Simulation summary

Crystal & Symmetry & Case & Theory & ⁶⁹Ga quadrupole coupling constant [MHz] & EFG asymmetry parameter η & Voronoi atomic spin population ρ [electrons] & s-orbital spin population in the atom's PAW sphere [electrons] & Integrated p spin density inside the atomic PAW sphere [electrons] \\
\hline
wurtzite gallium(III) nitride & P6$_{3}$mc & B$_{Ga}$–Be$_{Ga}$ center, charge 0, spin 1/2, about Cs symmetry, nucleus: Ga with 4 N at 1.94 to 2.00 Å, 2.81 Å from the atom with the most spin & hybrid DFT (HSE06) & -7.40 & 0.58 & -0.003 & -0.001 & -0.003 \\